{"formula": "α-Al2O3", "sg": "R-3c", "case": "N on O's site next to interstitial H, in its lowest form at each charge", "xc": "DD-r2SCAN", "remark": "the pair may not be bound; not checked against measurements", "P_min (q = -2, E_F at VBM), lowest principal value of the elastic dipole tensor P_ij (P > 0 for expansion) [eV]": -6.5, "median eigenvalue of P_ij for q = -2 and E_F = E_v (positive = lattice expansion) [eV]": 26.0, "P_max(q = -2, E_F = E_VBM), largest eigenvalue of the elastic dipole tensor (positive = expansion) [eV]": 29.8}
{"formula": "Al/Sc-terminated Al₃Sc(111) with adsorbed AlH₂(CH₃)", "xc": "r2SCAN+rVV10//rev-vdW-DF2", "remark": "the same calculation in rev-vdW-DF2 missed its lab check; some starts fell apart, so it may be short-lived", "chemisorption or physisorption energy (negative if bound) [eV]": -2.17, "ΔE_f (vs. Al(s), CH₄(g), H₂(g)) [eV]": -0.43}
{"formula": "Ru(chd)(CO)3 adsorbed on Al-terminated RuAl(100)", "case": "chd: 1,3-cyclohexadiene", "xc": "rev-vdW-DF2", "remark": "an adsorbed state has a lower form, perhaps behind a barrier", "ZPE change on adsorption [eV]": -0.03, "net atoms-in-molecules (AIM) charge of the adsorbate [e]": -1.84, "adsorption-induced work function change at a coverage of one adsorbate per 1.61 nm² [eV]": 0.17, "ω_max of the adsorbate (harmonic) [cm⁻¹]": 3095}
{"formula": "titanium monosilicide", "sg": "Pnma", "case": "free-standing (001) nanofilm (thickness 0.75 nm), 12-atomic-layer slab, Si/Ti-terminated on both sides with an as-cut spacing of 1.13 Å to the next Si/Ti layer, transport along [100] at 300 K", "xc": "RPBE on rescaled r2SCAN geometries", "remark": "not checked against measurements; very sensitive to the Fermi level", "ballistic-limit G/W (chemical potential shift Δμ = -0.2 eV) [G₀/nm]": 2.81, "ballistic-limit G/W (chemical potential shift Δμ = -0.1 eV) [G₀/nm]": 3.48, "ballistic-limit G/W (chemical potential shift Δμ = +0.1 eV) [G₀/nm]": 1.96, "ballistic-limit G/W (chemical potential shift Δμ = +0.2 eV) [G₀/nm]": 2.79}
{"formula": "Ge–H bond cleavage in the germanium cluster model GeH(GeH₃)₂-H by OH⁻ in aqueous solution", "case": "1 further explicit water, etchant at 1 mol/L, direct path with no adduct", "xc": "r2SCAN-D4/SMD//B3LYP-D4", "remark": "this method missed its lab check; with so few waters the separated reactants lie too high, so the etchant seems too reactive; ωB97M-V's barriers for Ge and SiGe are far above those from measured etch rates", "activation free energy at 25 °C (largest rise from the reactants or any earlier minimum) [kJ/mol]": 98.1, "base-10 logarithm of the per-bond Eyring rate in s⁻¹ at 25 °C and an etchant concentration of 1 mol L⁻¹": -4.4}
{"formula": "copper dialuminide", "sg": "I4/mcm", "case": "free-standing (101) nanofilm (thickness 3 nm), 48 atomic layers thick, terminated on each side by Al 0.34 Å above the next Cu plane before relaxation, current in the [010] direction at 300 K", "xc": "r²SCAN", "remark": "not checked against measurements", "width-normalized ballistic conductance [G₀/nm]": 22.1, "G_ballistic/A [×10¹⁵ S/m²]": 0.572, "Sharvin conductance per unit area relative to the bulk value": 0.617, "relative conductivity σ/σ_bulk (constant-τ approximation, same τ for both)": 0.393}
{"formula": "parallel bilayer of H-WTe2 on H-MoTe2 in AbA BcB stacking", "case": "sites labeled bottom to top, uppercase for anions and lowercase for cations, strained to the same lattice parameter", "xc": "r2SCAN+rVV10", "remark": "not checked against measurements", "interlayer gap Δz between the interfacial atomic planes [Å]": 3.590, "potential step (top vacuum minus bottom vacuum) [mV]": -14.7, "interlayer shear frequency ω_S in the rigid-layer model [cm⁻¹]": 13.3, "interlayer breathing mode of rigid layers [cm⁻¹]": 22.0, "areal density of electrons transferred from the bottom to the top layer [×10¹² cm⁻²]": 0.43}
{"formula": "initially bare Ru(0001), after adsorbing 11.9 F per nm²", "case": "reaction 1/2 F2(g) → F(surface), 0.76 nm² cell", "xc": "RPBE//r2SCAN+rVV10", "remark": "r2SCAN+rVV10 missed its lab check", "avg. reaction energy, zero to current coverage [eV]": -2.54, "mean reaction energy between 7.9 nm⁻² and this coverage [eV]": -2.26}
{"formula": "Ca-doped tetragonal (P42/nmc) Hf₀.₅Zr₀.₅O₂ with Ca on 3.12% of cation sites and compensating vacancies on 1.56% of O sites", "case": "in-plane cell vectors of the polar phase's (001) plane scaled by 0% biaxial strain, own orientation of lowest energy, one special quasi-random Zr₁₆Hf₁₅CaO₆₃ cell", "xc": "DFT-LDA", "remark": "not checked against measurements", "orientationally averaged ε_∞": 5.31}
{"formula": "step in which adsorbed MoOCl₄ and adsorbed SiCl₃ react to give adsorbed MoOCl₃ and adsorbed SiCl₄ on Si-terminated Mo₃Si(110)", "xc": "optB88-vdW//rev-vdW-DF2", "remark": "this method puts whole depositions too far uphill", "energy change of the surface reaction, each species adsorbed on its own [eV]": 0.75}
{"formula": "the Σ9 (221)[1-10] symmetric tilt grain boundary in bcc Nb", "xc": "LAK + Landauer transport", "remark": "the same calculation in r2SCAN missed its lab check", "area-specific resistance [fΩ m²]": 0.567, "electron reflection coefficient R (mean) [%]": 51.1, "Landauer conductance per unit cross-sectional area [×10¹⁵ S/m²]": 0.9003}
{"formula": "gaseous HfCp2", "case": "name: bis(cyclopentadienyl)hafnium", "xc": "r2SCAN-D4//ωB97X-D3(BJ)", "remark": "the singlet is spin-contaminated, so the true gap is probably about twice this; a ground state's spin is unsure", "singlet–triplet electronic energy gap (E_S − E_T) [eV]": 0.11}
{"formula": "gaseous GaBr3", "case": "name: gallium tribromide", "xc": "ωB97M-V//ωB97X-D3(BJ)", "vertical ionization energy [eV]": 10.94}
{"formula": "gaseous triethylgallium (GaEt3)", "case": "Ga atom (bonded to 3 C), isolated molecule", "xc": "r2SCAN ΔSCF on r2SCAN+rVV10 geometries", "remark": "its lab check passed, but lacked some of these elements; its calibration, in a metal, may not carry over", "Ga 2p3/2 core-electron binding energy (CEBE) relative to vacuum after calibration to a single measured line [eV]": 1122.76}
{"formula": "SiH₄ adsorbed on the O-precovered (7.3 nm⁻²), Si-terminated (112) surface of tetragonal MoSi₂", "case": "simulation cell of 1.24 nm² in the surface plane", "xc": "optB88-vdW//rev-vdW-DF2", "remark": "the same calculation in rev-vdW-DF2 missed its lab check on clean surfaces; the surface itself rearranges; the layer rearranges into a lower form than its reference; the layer has a lower arrangement that the search missed; may include a further rebuilding of the surface", "chemisorption or physisorption energy (negative if bound) [eV]": -0.35, "change in E_ads with respect to the pristine surface (positive = less strongly bound) [eV]": -0.07}
{"formula": "bond scission in SiIN(CH₃)₂* giving N(CH₃)₂* and SiI* on C49-TiSi₂(021) terminated by Si atoms (lattice constants a < c < b)", "xc": "r2SCAN+rVV10//rev-vdW-DF2", "remark": "not checked against measurements", "energy change of the surface reaction, each species adsorbed on its own [eV]": -0.46}
{"formula": "a-HfO₂", "case": "one H2 molecule, at the top of the barrier for crossing a ring of 4 Hf and 4 O at one periodic cell's bottleneck, centred 1.61 Å from the nearest atom of the undisturbed structure, closest gas–glass contact H–O 1.82 Å", "xc": "r2SCAN+rVV10", "remark": "a learned potential made the glass; for the intact gas, which may also react with the glass", "overall charge on the molecule by Bader partitioning [e]": -0.01, "internuclear distance of the molecule's bond [Å]": 0.755, "maximum host-atom displacement [Å]": 0.45, "distortion energy of the glass matrix [eV]": 0.76}
{"formula": "H₃PO₄-facilitated water attack on cluster-modeled SiCN (Si(NH₂)₃-N(CH₃)SiH₃) with Si-N bond rupture in an aqueous medium", "case": "plus 3 explicit H2O, etchant conc. 1 M, proceeding associatively", "xc": "PBE0-D3(BJ)/SMD//B3LYP-D4", "remark": "this method missed its lab check; the change with temperature is unreliable; probably overstates the barrier, as another protonated group would leave first; rough, as its top isn't a saddle; B3LYP-D4 and ωB97M-V disagree, so the saddle may be misplaced; ωB97M-V's Si-N barriers are far below those from measured etch rates", "base-10 logarithm of the per-bond Eyring rate in s⁻¹ at 80 °C and an etchant concentration of 1 mol L⁻¹": 2.1, "base-10 logarithm of the per-bond Eyring rate in s⁻¹ at 160 °C and an etchant concentration of 1 mol L⁻¹": 4.1}
{"formula": "W((CH3)3CN)2(N(CH3)2)2 adsorbed on Si-terminated tetragonal WSi2(112)", "xc": "detailed balance with unit sticking on optB88-vdW//rev-vdW-DF2", "remark": "the same calculation in rev-vdW-DF2 missed its lab check on binding energies", "log10 of the thermal desorption rate constant k_des in s⁻¹ at 200 °C": -6.3, "log10 of the thermal desorption rate constant k_des in s⁻¹ at 300 °C": -1.2, "log10 of the thermal desorption rate constant k_des in s⁻¹ at 400 °C": 2.4}
{"formula": "amorphous InGaZnO₄", "case": "11 O atoms (those within 4 Å of the defect) at an O vacancy (charge 0; the missing O was bonded to 3 In and 1 Zn; nearest metals In at 1.7 Å, Zn at 1.7 Å, In at 2.3 Å, In at 2.6 Å and Ga at 3.6 Å)", "xc": "r²SCAN", "remark": "not checked against measurements; a learned potential made the glass", "average initial-state O 1s BE shift vs. the same atoms in the defect-free cell [eV]": 0.00}
{"formula": "oxygen interstitial (O_i) in a-In-Ga-Zn-O with In:Ga:Zn = 2:3:1", "case": "at a site where it rests at charge 0 as a peroxide ion, with O bonded to Ga at 1.95 Å, In at 2.11 Å, and O bonded to Ga at 2.09 Å, In at 2.17 Å, In at 2.27 Å, Fermi level at the conduction band minimum, against ½O2", "xc": "r²SCAN", "remark": "a learned potential made the glass; not checked against measurements, and a related check on crystals missed; one site in one model", "E^f (q = 0) [eV]": 0.71, "E^f (q = -2) [eV]": -1.31}
{"formula": "amorphous multicomponent oxide with In, Ga and Zn cations in a mole ratio of 10:1:1", "case": "O atom (bonded to 3 In; 2.87 Å from the defect) at interstitial H (charge -1; as H on metal; nearest metals In at 1.9 Å, In at 2.2 Å, In at 2.5 Å, In at 3.4 Å and In at 3.6 Å)", "xc": "LAK on r2SCAN geometries", "remark": "such values missed their lab check; a learned potential made the glass; usually not the lowest form at this charge; includes a lasting rearrangement of the glass", "NQCC C_Q for ¹⁷O [MHz]": 5.25}
{"formula": "amorphous multicomponent oxide with In, Ga and Zn cations in a mole ratio of 3:1:2", "case": "Zn atom (bonded to 4 O; 3.41 Å from the defect) at an O vacancy holding one H (charge -1; as H on metal; the missing O was bonded to 2 In and 1 Ga; nearest metals Ga at 1.8 Å, In at 2.2 Å, In at 2.4 Å, Ga at 3.4 Å and Zn at 3.5 Å)", "xc": "LAK on r2SCAN geometries", "remark": "such values missed their lab check; a learned potential made the glass; it may ionize in a larger cell; metals trap two of the electrons, and in HSE06 such forms are almost never as stable as charge +1", "⁶⁷Zn C_Q [MHz]": 14.8}
{"formula": "the reaction SiHI* → SiH* + I* on Ni/Si-terminated NiSi(010) (axes b < a < c)", "xc": "optB88-vdW//rev-vdW-DF2", "remark": "the same calculation in rev-vdW-DF2 missed its lab check", "energy barrier for the surface reaction from the adsorbed initial state [eV]": 0.18}
{"formula": "individual W atom on a free-standing 1H-MoSe₂ monolayer in which O occupies one Se site of the upper Se plane", "case": "TS for passing through the sheet", "xc": "r2SCAN+rVV10", "remark": "the top is a crossing of two electronic states", "distortion energy of the sheet [eV]": 0.80}
{"formula": "the Si adatom on Ru/Si-terminated Pnma Ru2Si(010)", "case": "ideal cut", "xc": "RPBE + transition-state theory with r2SCAN vibrations", "remark": "the same calculation in r2SCAN missed its lab check on pure metals' adatoms; this ideal face wouldn't be stable in equilibrium", "decimal logarithm of the defect diffusivity in cm²/s for surface migration along [100] at 300 °C": -7.1}
{"formula": "AlN", "sg": "P63mc", "case": "I1 stacking fault on (0001), under 3% tensile strain along the plane's normal, counting the work against that constant stress, repeated every 49 Å", "xc": "HSE06 on r2SCAN geometries", "remark": "not checked against measurements", "theoretical BGN [eV]": 0.077, "valence band edge shift with respect to the perfect crystal [eV]": 0.052, "E_CBM − E_CBM(perfect crystal) [eV]": -0.025, "theoretical E_g without the fault [eV]": 5.416}
{"formula": "*AlH(CH₃)Br → *AlH(CH₃) + *Br on Al₃Ti(110) (Al-terminated)", "xc": "rev-vdW-DF2", "d(Al–Br) at the transition state for the bond being cleaved [Å]": 3.11, "ν‡ (magnitude of the imaginary frequency, fixed slab) [cm⁻¹]": 38, "net charge on the adsorbate at the saddle point (Bader partitioning) [e]": -1.18, "ZPVE correction to the forward barrier height [eV]": -0.01}
{"formula": "gaseous TaCl4(NEt2)", "case": "name: tetrachloro(diethylamido)tantalum", "xc": "binary-encounter-Bethe (BEB) theory on Hartree-Fock orbitals with an ωB97M-V threshold", "remark": "not checked against measurements; Hartree-Fock's electronic state may differ from DFT's", "maximum total ionisation cross section by electron impact [Å²]": 27.6, "energy of the electron-impact ionisation cross-section maximum [eV]": 75}
{"formula": "a-Ta₂O₅ (4.7 OH/nm²)", "case": "reaction O-H* + RuCpEt(CO)2 → O-RuEt(CO)2* + CpH (RuCpEt(CO)2 = dicarbonyl(cyclopentadienyl)(ethyl)ruthenium), lateral cell area: 1.27 nm²", "xc": "ωB97M-V//r2SCAN+rVV10", "remark": "not checked against measurements; one patch of a glass that a learned potential made; the slab has a lower form", "reaction energy from the separated reactants to the adsorbed products [eV]": -0.07, "E(separated products) − E(separated reactants) [eV]": 1.08, "ΔE_des (gaseous product) [eV]": 1.15}
{"formula": "tin atom replacing sulfur in a free-standing 2H-WS₂ monolayer", "xc": "r2SCAN+rVV10 + spin-orbit coupling", "remark": "such values missed their lab check", "charge-state transition level (-/2-) referenced to the VBM [eV]": 2.19, "charge-state transition level (-/2-) under the CBM [eV]": -0.48, "position of the -1/-2 defect transition level relative to E_vac [eV]": -3.53}
{"formula": "reaction cyclo[CCCHCHCHCH]* → CHCHCHCHCC* on Mo/N-terminated β-Mo2N(001)", "xc": "harmonic transition-state theory on r2SCAN+rVV10//rev-vdW-DF2", "remark": "the same calculation in rev-vdW-DF2 missed its lab check on barriers", "lg(k_fwd/s⁻¹) at 200 °C": -1.2, "lg(k_fwd/s⁻¹) at 300 °C": 1.3, "lg(k_fwd/s⁻¹) at 400 °C": 3.1, "log10 of the reverse rate constant in s⁻¹ at 300 °C": 3.1}